Task: estimate the r2SCAN+D4 result for a sheet of In<sub>6</sub>TeSe<sub>3</sub>S<sub>2</sub> (remark: doubtful).
Answer: ionization potential (IP) 6.34 eV

Q: What does GGA-PBEsol give for the (001) surface of NiWO4 (P2/c) (7.4 Å film)?
A: The ionization potential (IP) is 6.26 eV.

Q: What does PBE0@PBE give for the Ga<sub>2</sub>AlP<sub>2</sub>As(010) surface (Cm, monoclinic) (5.9 Å film)?
A: The ionization potential (IP) is 6.16 eV.

Q: What does DFT-LDA give for a sheet of Bi<sub>2</sub>Sb<sub>2</sub>SeTe<sub>5</sub>?
A: The ionization potential (IP) is 5.45 eV.

Task: estimate the GGA-PBE result for the (010) surface of Al2B2N3P (Cm) (4.0 Å film).
Answer: ionization potential (IP) 5.07 eV

Task: estimate the SCAN result for the (001) surface of KSbSe2 (P2/c) (18.8 Å film).
Answer: ionization potential (IP) 5.09 eV

Task: estimate the HSE03 result for a (100) film of GeTe (about 12 Å thick, with Pb for the outermost Ge).
Answer: ionization potential (IP) 4.02 eV

Task: estimate the r2SCAN meta-GGA result for the KNaI<sub>2</sub>(11-20) surface (R-3m, rhombohedral) (7.1 Å film).
Answer: ionization potential (IP) 5.51 eV

Task: estimate the GGA-PBE result for the GaInO<sub>3</sub>(0001) surface (R-3, rhombohedral) (4.7 Å film).
Answer: ionization potential (IP) 5.33 eV

Task: estimate the GGA-PBE result for the SnSiO<sub>4</sub>(100) surface (I-4, tetragonal) (13.1 Å film).
Answer: ionization potential (IP) 7.99 eV

Q: What does GGA-PBE give for the (110) surface of Cs2SiF6 (Fm-3m) (12.5 Å film)?
A: The ionization potential (IP) is 7.71 eV.

Q: What does DFT-LDA give for the rock-salt MgSe(001) surface (Fm-3m, cubic) (8.2 Å film)?
A: The ionization potential (IP) is 5.53 eV.

Q: What does HSE06@PBE give for an Al dopant on a Sn site in a sheet of SnGeS<sub>2</sub> (25% Al) (remark: doubtful)?
A: The ionization potential (IP) is 4.68 eV.

Q: What does GGA-PBE give for the α-PbO2-type GeO<sub>2</sub>(010) surface (5.4 Å film)?
A: The ionization potential (IP) is 7.72 eV.

Q: What does GGA-PBEsol give for the Cs<sub>2</sub>NiO<sub>2</sub>(110) surface (I4/mmm, tetragonal) (6.2 Å film)?
A: The ionization potential (IP) is 3.54 eV.

Q: What does HSE03 give for the Sr<sub>2</sub>GaTaO<sub>6</sub>(100) surface (I4/m, tetragonal) (8.3 Å film)?
A: The ionization potential (IP) is 6.66 eV.